{"compound": "a free-standing (101) film of 5 cation layers cut from tetragonal (P42/nmc) ZrO2", "system": "indexed on a 3.6 × 3.6 × 5.2 Å cell, with 2 × (O replaced by NH) on each face per 45 Å² cell", "method": "r2SCAN+rVV10", "remark": "not checked against measurements", "surface stress along the cell's 7.19 Å edge (positive if tensile) [N/m]": 5.25, "surface stress perpendicular to the cell's 7.19 Å edge (positive if tensile) [N/m]": 4.58, "magnitude of the shear surface stress along the cell's 7.19 Å edge [N/m]": 0.01}